{"formula": "PdS6Br2", "sg": "P-1", "xc": "LDA", "directionally averaged hole effective mass (harmonic mean) [m_0]": 1.307}
{"formula": "ScPS4", "sg": "P-1", "case": "ε_biax = -0.75% in the (001) plane", "xc": "rMS-RPBEl", "directionally averaged hole effective mass (harmonic mean) [m_0]": 1.267}
{"formula": "HfMnCu2S4", "sg": "I-42m", "case": "ε_biax = +2% in the (010) plane", "xc": "HSE", "directionally averaged hole effective mass (harmonic mean) [m_0]": 1.267, "largest atomic spin magnetic moment [μ_B]": 4.470, "strain energy [meV per atom]": 5.215, "mean biaxial stress (tension positive) [GPa]": 2.005}
{"formula": "C28H22O2S4", "sg": "P2_1/c", "case": "at 1 gigapascals", "xc": "HLE17", "directionally averaged hole effective mass (harmonic mean) [m_0]": 1.602}
{"formula": "Zn2HgSnS4", "sg": "I-42m", "xc": "GGA-PBEsol", "directionally averaged hole effective mass (harmonic mean) [m_0]": 1.249}
{"formula": "WInLaO6", "sg": "P312", "xc": "GAM", "remark": "doubtful", "directionally averaged hole effective mass (harmonic mean) [m_0]": 3.051}
{"formula": "NaCs2NF6", "sg": "Fm-3m", "xc": "GGA-PBEsol", "remark": "doubtful", "directionally averaged hole effective mass (harmonic mean) [m_0]": 6.976}
{"formula": "cubic SnSrO3", "sg": "Pm-3m", "xc": "BLYP+D3(BJ)", "remark": "doubtful", "directionally averaged hole effective mass (harmonic mean) [m_0]": 1.074}
{"formula": "ordered ZnS0.25Se0.75", "sg": "Pmm2", "xc": "r²SCAN", "directionally averaged hole effective mass (harmonic mean) [m_0]": 0.344}
{"formula": "Cr2CdGeO6", "sg": "R3", "xc": "WC", "remark": "doubtful", "directionally averaged hole effective mass (harmonic mean) [m_0]": 3.071}
{"formula": "Hg2BeMgTe4", "sg": "P3m1", "xc": "PBEsol+D3(BJ)", "remark": "doubtful: the gap is so narrow that the bands may be inverted", "directionally averaged hole effective mass (harmonic mean) [m_0]": 0.082}
{"formula": "NaClF", "sg": "I4/mmm", "xc": "r2SCAN-L", "directionally averaged hole effective mass (harmonic mean) [m_0]": 1.812}